formula  space group  system  method  remark  result  measured
Sr2TeH2  I4/mmm  (100) surface, 12.3 Å film  DFT-HSE06  -  calculated band gap 0.82 eV  -
ordered Sn0.5Ge0.5S0.25Te0.75  R3m  -  DFT-HSE06  -  calculated widest gap near the Fermi level 0.593 eV; calculated gap between filled and empty levels 0.593 eV  -
Sc3Au2Al4  C2/m  -  DFT-r2SCAN  -  calculated band gap 0.00 eV  -
SnPtO4  I41md  (110) face, 6.9 Å film  r²SCAN+rVV10  -  electron affinity 6.49 eV  -
Ag2SnS2Te  Cmc21  (100) face, 6.1 Å film  HISS  doubtful: it includes the strain energy of another functional's geometry  surface energy 0.18 J/m²  -
Ta2Nb3Ru  Cmmm  (010) surface, 6.8 Å film  BEEF-vdW  doubtful: it includes the strain energy of another functional's geometry  surface energy 2.50 J/m²  -
ordered LaAl0.75In0.25Se2  Cm  -  DFT-r2SCAN  -  volume 25.5 Å³ per atom  -
Co2Ni3Pt5Cu6  P1  -  DFT-HSE06  -  density of states within about 0.4 eV of the Fermi level 0.303 states/eV per atom; spin polarisation near the Fermi level -14.58 %; largest spin moment on one atom 2.311 μB  -
YbPd5  P6/mmm  -  LAK  doubtful: it includes the strain energy of another functional's geometry  energy of formation -0.38 eV per atom  -
cubic perovskite BaFeO3  -  Co_Fe, 1 in 7  DFT-PBEsol  -  substitution energy 1.26 eV  -
trigonal silver fulminate (AgNCO)  R-3  -  DFT-HSE06  -  calculated widest gap near the Fermi level 4.288 eV; calculated gap between filled and empty levels 4.288 eV  -
Y2Sc2CSb2  I4/mmm  neutral V_Y, 35-atom cell  DFT-HSE06  -  density of states within about 0.4 eV of the Fermi level 0.547 states/eV per atom  -
Ba2CN2Br2  C2/m  neutral Br_i, 28-atom cell, from the pure elements  DFT-PBEsol  -  defect formation energy 0.41 eV  -
Ca2Au3InAl4  P-4m2  -  DFT-PBEsol  -  density of states within about 0.4 eV of the Fermi level 0.423 states/eV per atom  -
PtS (platinous sulfide)  P42/m  -  DFT-r2SCAN  -  energy of formation -0.51 eV per atom  PtS (P42/mmc): formation enthalpy = -20.18 kcal/mol (298 K)
MnFeAl4  P4/mmm  (101) face, 5.6 Å film  PBEsol+SOC  doubtful  work function 4.28 eV  -
KLi2Sb  -  (010) film, about 14 Å thick (on the ordered crystal's own axes), with In for the outermost Li  DFT-r2SCAN  -  ionization potential 4.19 eV  -
PtAu3  R-3m  (11-20) surface, 8.5 Å film  DFT-PBEsol  -  calculated band gap 0.00 eV  -
Sn2HgS3  I4/mmm  (100) face, 5.9 Å film  DFT-HSE06  -  calculated band gap 0.00 eV  -
NaMg2InSe4  I-42m  -  HISS  -  calculated smallest direct gap 3.385 eV; hole mass (harmonic mean over directions) 0.626 m_e  -
LiSrAs  Pnma  (010) surface, 11.2 Å film  DFT-PBEsol  -  ionization potential 3.03 eV  -
RuRh7  Fm-3m  neutral O_i, 32-atom cell  SCAN  -  density of states within about 0.4 eV of the Fermi level 1.192 states/eV per atom  -
Y5SiSe5  C2/m  (100) face, 12.1 Å film  DFT (LDA)  -  work function 3.75 eV  -
Pt3TeS5  -  neutral V_Pt (next to 5 S and 1 Te) in a sheet, 27-atom cell, from the pure elements  r²SCAN+D3(BJ)-ATM+SOC  doubtful: it includes the strain energy of another functional's geometry  defect formation energy 2.51 eV  -